{"compound": "Ti₂CSb", "space_group": "P6₃/mmc, No. 194", "method": "HSE", "energy of formation [eV per atom]": -0.81}